Computed values

A dilute Al solute in Bi2In2Y5 (Cmce, #64) was studied in r²SCAN+rVV10 (remark: it replaces In), where its enthalpy of solution at saturation equals 0.01 eV and its ΔV equals -4.8 Å³ per solute atom.

A dilute As solute in ε-iron monosilicide (P213, #198) was studied in r2SCAN (remark: it replaces Si), where its enthalpy of solution at saturation equals 0.86 eV and its ΔV equals 2.9 Å³ per solute atom.

Within r2SCAN, a dilute Si solute in Al9Ir2Ba (P6/mmm, #191) (remark: it replaces Al) is found to have an enthalpy of solution at saturation of 0.70 eV and a ΔV of -2.4 Å³ per solute atom.

A dilute Co solute in perovskite SrIrO3 (Pnma) was studied in r2SCAN (remark: it replaces Ir), where its enthalpy of solution at saturation equals -0.42 eV, its ΔV equals -2.3 Å³ per solute atom and its impurity magnetic moment equals 2.7 μB.